Calculated properties

Task: estimate the GGA-PBE result for MoTiCa₂O₆ (Fm3̄m).
Answer: formation energy -2.72 eV per atom

Task: estimate the DFT-LDA result for SnSi₅C₄Ge₂ (P3m1) (remark: doubtful: it includes the strain energy of another functional's geometry).
Answer: formation energy 0.37 eV per atom

Q: What does GGA-PBEsol give for Nb₂LiO₅ (Pnma)?
A: The formation energy is -2.55 eV per atom.

Q: What does GGA-PBEsol give for Li2PdAl (F-43m)?
A: The formation energy is -0.51 eV per atom.

Task: estimate the MACE-MPA-0 (machine-learned potential) result for GaPtMn₂ (Pmmm).
Answer: formation energy -0.30 eV per atom

Q: What does GGA-PBEsol give for MnFePtNi5 (Immm)?
A: The formation energy is -0.13 eV per atom.

Task: estimate the PET-OMat-S (machine-learned potential) result for ReTe2 (Pa-3) (remark: doubtful: it includes the strain energy of another functional's geometry).
Answer: formation energy 0.25 eV per atom

Q: What does SCAN give for Sr3Hf2TiO9 (P4/mmm) (remark: doubtful: it includes the strain energy of another functional's geometry)?
A: The formation energy is -3.66 eV per atom.

Task: estimate the PET-MAD-S 1.6 (machine-learned potential) result for Sn₃Pt₄Si₃ (P6̄m2).
Answer: formation energy -0.41 eV per atom

Q: What does r²SCAN give for WNbO₄ (Cmmm) (remark: doubtful: it includes the strain energy of another functional's geometry)?
A: The formation energy is -2.30 eV per atom.

Q: What does DFT-LDA give for ZrGeSi₂O₈ (P3m1) (remark: doubtful: it includes the strain energy of another functional's geometry)?
A: The formation energy is -2.73 eV per atom.

Task: estimate the DFT-LDA result for W3TaS2Se6 (Pm) (remark: doubtful: it includes the strain energy of another functional's geometry).
Answer: formation energy -0.76 eV per atom